At the GAM level, cadmium selenide [P4₂/mnm] shows an incompressibility of 35 GPa. As measured, CdSe (P63mc) has a bulk modulus of 55 GPa.

According to PBEsol, Nb₂RhAu₂ [Immm] has an incompressibility of 215 GPa.

At the r2SCAN level, VSnS4 [P21/c] (remark: doubtful) shows an incompressibility of 71 GPa.

According to PBEsol, Mg₄Ag₂InGaS₈ [Amm2] has an incompressibility of 62 GPa.

According to SevenNet-0 (machine-learned potential), YScAsTe [R3m] has an incompressibility of 63 GPa.

At the MACE-MPA-0 (machine-learned potential) level, Ca₅MgS₆ [C2/m] shows an incompressibility of 58 GPa.

At the PET-OMAD-S (machine-learned potential) level, Ga3Al2N2P3 [Cm] shows an incompressibility of 107 GPa.

At the PET-OMat-S (machine-learned potential) level, Sr2Rh4ZnSn3 [P-4m2] shows an incompressibility of 89 GPa.

At the PET-MAD-S 1.6 (machine-learned potential) level, HfIrIn [P-62m] shows an incompressibility of 153 GPa.

According to PET-OMat-S (machine-learned potential), SnGe2SiS8 [P2] has an incompressibility of 17 GPa.

According to PBEsol, Ni₃Fe₄Cu [Cmmm] has an incompressibility of 201 GPa.

At the HSE06 level, ZrNiCu4 [F-43m] shows an incompressibility of 147 GPa.

At the PBEsol level, MoCo₂ [Cmcm] shows an incompressibility of 286 GPa.

At the PBEsol level, Y₆CSe₅ [C2/m] shows an incompressibility of 86 GPa.

At the MACE-MPA-0 (machine-learned potential) level, ZrAuGa [F-43m] shows an incompressibility of 110 GPa.

According to MACE-MPA-0 (machine-learned potential), Nb₅Fe [Cmmm] has an incompressibility of 193 GPa.

At the PBEsol level, Sc2ZrPd [P4/mmm] shows an incompressibility of 92 GPa.

At the LDA level, SrAg₂Zn [R3m] shows an incompressibility of 55 GPa.

At the MACE-MPA-0 (machine-learned potential) level, Mn2FeGa [F-43m] shows an incompressibility of 147 GPa.

At the PBEsol level, ZrHfO₄ [I4₁/a] shows an incompressibility of 198 GPa.

At the PBEsol level, V6Mo5In [Immm] shows an incompressibility of 221 GPa.

At the PBEsol level, Hf3Zr2CN4 [I4/mmm] shows an incompressibility of 271 GPa.

At the PBEsol level, CuNi3V4O14 [P1] (remark: doubtful) shows an incompressibility of 96 GPa.

At the HSE06+D3(BJ) level, Al5GaSe6 [Cm] shows an incompressibility of 36 GPa.

According to MACE-MPA-0 (machine-learned potential), MnRu₃In₄Sn₄ [P4] has an incompressibility of 76 GPa.

At the PBEsol level, Sr₂BaCa₃N₂Sb₂ [Fmmm] shows an incompressibility of 54 GPa.

According to SevenNet-l3i5 (machine-learned potential), Na2In2AsP [P-1] has an incompressibility of 24 GPa.

According to PET-OMat-S (machine-learned potential), Ti6In2N [Fm-3m] has an incompressibility of 124 GPa.

At the MACE-MPA-0 (machine-learned potential) level, MnAg₄Au₄Cu₂ [Cm] shows an incompressibility of 107 GPa.

According to SevenNet-l3i5 (machine-learned potential), V4Rh [C2/m] has an incompressibility of 184 GPa.

At the r2SCAN level, Fe6Cr2MoMn3 [Immm] (remark: doubtful) shows an incompressibility of 104 GPa.

At the PBEsol level, Mn₃Co₄Ga [I4/mmm] shows an incompressibility of 228 GPa.